compound & case & theory & remark & result \\
\hline
the reaction Rh(EtCp)(chd)* → Rh(cyclo[C(CHCH3)CHCHCHCH])(chd)* + H* on Rh(111) precovered with 1.3 (EtCp) per nm² & 1.57 nm² cell, chd: 1,3-cyclohexadiene & optB88-vdW//rev-vdW-DF2 & the same calculation in rev-vdW-DF2 missed its lab check on clean surfaces' barriers; any barrier to entering the layer is left out & transition-state energy relative to the gas-phase reactant -0.80 eV \\
the reaction MoH2(EtCp)2* → MoH2(cyclo[C(CHCH3)CHCHCHCH])(EtCp)* + H* on Mo(110) precovered with 9.1 H per nm² & 1.75 nm² cell & rev-vdW-DF2 & this method missed its lab check on clean surfaces' barriers & transition-state energy relative to the gas-phase reactant -3.75 eV; difference in gas-referenced transition-state energy between the covered and clean surfaces (covered − clean) 0.72 eV \\
dissociation of adsorbed SiH3N(CH3)2 into SiH2N(CH3)2* and H* on Si-terminated MoSi2(112) (tetragonal phase) bearing 2.4 (CH3)3CN per nm² & periodic surface cell of 1.65 square nanometres & RPBE//rev-vdW-DF2 & - & transition-state energy relative to the gas-phase reactant 2.12 eV \\
Al(CH3)2Cl(ads) → Al(CH3)Cl(ads) + CH3(ads) on Al3Ti(110) (Al termination, Br precoverage 8.6 nm⁻²) & periodic surface cell of 1.4 square nanometres & RPBE//rev-vdW-DF2 & the layer has a lower arrangement that the search missed; counts from the reactant's rearranged layer; the top may be too high, as its layer is in a higher form than the reactant's; may include a further rebuilding of the surface; a lower path, on which other bonds change too, may exist; only an estimate, as no saddle converged & transition-state energy relative to the gas-phase reactant 5.65 eV \\
splitting of surface-bound WOF4 into adsorbed WF4 and one oxygen adatom on the silicon-terminated (112) face of tetragonal WSi2 precovered with 18.5 tungsten atoms per square nanometer & periodic surface cell of 1.24 square nanometres & optB88-vdW//rev-vdW-DF2 & the same calculation in rev-vdW-DF2 missed its lab check on clean surfaces' barriers; the barrier may be too high, as the path starts above the reactants' lowest state; the surface itself rearranges; the layer is metastable; further bonds break past the saddle & transition-state energy relative to the gas-phase reactant -4.61 eV \\
dissociation of adsorbed (CH3)2NNH2 into adsorbed N(CH3)2 and adsorbed NH2 on Ru(0001) bearing 2.5 acetylacetonate ligands per nm² & 1.59 nm² cell, acac: acetylacetonate & optB88-vdW//rev-vdW-DF2 & the same calculation in rev-vdW-DF2 missed its lab check on clean surfaces' barriers; any barrier to entering the layer is left out & transition-state energy relative to the gas-phase reactant -0.94 eV \\
the reaction Ir(MeCp)(cod)* → Ir(cod)* + (MeCp)* on Ir(111) precovered with 3.7 NH per nm² & 1.61 nm² cell, cod: 1,5-cyclooctadiene & RPBE//rev-vdW-DF2 & the layer has a lower arrangement that the search missed; the barrier may be too high, as the path starts above the reactants' lowest state; the search may have missed a lower arrangement of the layer; the saddle is mainly another motion than the bond's breaking & transition-state energy relative to the gas-phase reactant 2.26 eV \\
transfer of one hydrogen atom from SiH2I2* to the surface, leaving SiHI2*, on Cl-modified CoSi(100) (Co/Si-terminated, 8.5 preadsorbed Cl/nm²) & periodic surface cell of 1.17 square nanometres & r2SCAN+rVV10//rev-vdW-DF2 & the same calculation in rev-vdW-DF2 missed its lab check on clean surfaces' barriers; the layer rearranges into a higher form than its reference, and a lower one may exist; the slab's lower magnetic state isn't used & transition-state energy relative to the gas-phase reactant 1.18 eV \\
the reaction Sc(Me-amd)Cp2* → Sc(Me-amd)(Cp)* + (Cp)* on Al/Sc-terminated Al3Sc(111) precovered with 10.3 Sc per nm² & 2.03 nm² cell, Me-amd: N,N'-dimethylacetamidinate & rev-vdW-DF2 & this method missed its lab check on clean surfaces' barriers; the path may rise further; only an estimate, as no saddle converged & transition-state energy relative to the gas-phase reactant -4.09 eV \\
reaction Ru(CO)4* → Ru(CO)3* + CO* on Ru/Si-terminated CsCl-type RuSi(110) precovered with 16.5 Ru per nm² & periodic surface cell of 0.97 square nanometres & RPBE//rev-vdW-DF2 & the program warned about an electronic state; the top lies below the separated reactants or products & transition-state energy relative to the gas-phase reactant -3.34 eV \\
the reaction Co(CH2CHCH2)(CO)3* → Co(CH2CHCH2)(CO)2* + CO* on Si-terminated CoSi2(111) precovered with 8.1 H per nm² & 1.49 nm² cell & optB88-vdW//rev-vdW-DF2 & the same calculation in rev-vdW-DF2 missed its lab check on clean surfaces' barriers; the layer has a lower arrangement that the search missed; any barrier to entering the layer is left out & transition-state energy relative to the gas-phase reactant -1.31 eV \\
reaction Ti(CH3)Cl3* → TiCl3* + CH3* on Si-terminated C54-TiSi2(111) precovered with 3.7 N(CH3)2 per nm² & periodic surface cell of 1.36 square nanometres & r2SCAN+rVV10//rev-vdW-DF2 & the same calculation in rev-vdW-DF2 missed its lab check on clean surfaces' barriers; the barrier may be far too high, as the path may not begin at the reactant's lowest pose; any barrier to entering the layer is left out & transition-state energy relative to the gas-phase reactant 0.01 eV \\
elementary step AlCl3* → AlCl2* + Cl* on the Cl-precovered (5.6 per nm²) Al-terminated RuAl(100) surface & periodic surface cell of 1.07 square nanometres & r2SCAN+rVV10//rev-vdW-DF2 & the same calculation in rev-vdW-DF2 missed its lab check on clean surfaces' barriers; the saddle has no imaginary mode on a rigid slab; the search may have missed a lower arrangement of the layer; any barrier to entering the layer is left out & transition-state energy relative to the gas-phase reactant -1.62 eV \\
reaction IrCl(CO)3* → Ir(CO)3* + Cl* on Si-terminated IrSi(011) (axes b < a < c) precovered with 19.1 Ir per nm² & periodic surface cell of 1.57 square nanometres & rev-vdW-DF2 & this method missed its lab check on clean surfaces' barriers & transition-state energy relative to the gas-phase reactant -3.45 eV \\
elementary step Si2Cl6* → SiCl2SiCl3* + Cl* on NiSi(111) (Ni/Si termination) precovered with 1.9 ethylcyclopentadienyl (EtCp) per nm² & periodic surface cell of 1.54 square nanometres & RPBE//rev-vdW-DF2 & the barrier may be too low, as DFT didn't follow the whole path & transition-state energy relative to the gas-phase reactant 1.18 eV \\
I loss from TaI5* to give TaI4* and I* on the Si-terminated (10-12) facet of TaSi2 already carrying 13.8 H adatoms per nm² & periodic surface cell of 1.53 square nanometres & RPBE//rev-vdW-DF2 & the surface itself rearranges; the layer rearranges into a higher form than its reference, and a lower one may exist & transition-state energy relative to the gas-phase reactant 1.66 eV \\
reaction Ni(iPr-amd)2* → Ni(iPr-amd)* + iPr-amd* on Al-terminated NiAl(100) & iPr-amd: N,N'-diisopropylacetamidinate & RPBE//rev-vdW-DF2 & the path may rise further; only an estimate, as no saddle converged & transition-state energy relative to the gas-phase reactant 1.14 eV \\
Al(C2H5)3* → Al(C2H5)2* + C2H5* step on a mixed Al/Rh-terminated RhAl(110) slab carrying 5.9 co-adsorbed Cl per nm² & periodic surface cell of 1.01 square nanometres & rev-vdW-DF2 & this method missed its lab check on clean surfaces' barriers; the saddle has no imaginary mode on a rigid slab; the layer rearranges into a higher form than its reference, and a lower one may exist; any barrier to entering the layer is left out & transition-state energy relative to the gas-phase reactant -0.69 eV \\
reaction Al(CH3)2Cl* → Al(CH3)Cl* + CH3* on Al-terminated θ-CuAl2(001) precovered with 2.2 Me-amd per nm² & 1.83 nm² cell, Me-amd: N,N'-dimethylacetamidinate & RPBE//rev-vdW-DF2 & the layer has a lower arrangement that the search missed; the barrier may be too high, as the path starts above the reactants' lowest state; counts from the reactant's rearranged layer; the top may be too high, as its layer is in a higher form than the reactant's & transition-state energy relative to the gas-phase reactant 1.31 eV \\
H loss from Ta(CH3)3Cl2* to give Ta(CH2)(CH3)2Cl2* and H* on the Al-terminated (110) facet of Al3Ta already carrying 17.9 Ta adatoms per nm² & periodic surface cell of 1.4 square nanometres & r2SCAN+rVV10//rev-vdW-DF2 & the same calculation in rev-vdW-DF2 missed its lab check on clean surfaces' barriers & transition-state energy relative to the gas-phase reactant -6.04 eV \\
reaction Si2H6* → SiH3SiH2* + H* on Si-terminated PtSi(011) (axes b < a < c) precovered with 3.8 CH3 per nm² & periodic surface cell of 1.58 square nanometres & r2SCAN+rVV10//rev-vdW-DF2 & the same calculation in rev-vdW-DF2 missed its lab check on clean surfaces' barriers; any barrier to entering the layer is left out & transition-state energy relative to the gas-phase reactant -0.21 eV \\